Task: estimate the hybrid DFT (HSE06) result for Rb3MnBr5 (space group I4/mcm).
Answer: max abs(m) in Mn atomic spheres 4.40 Bohr magnetons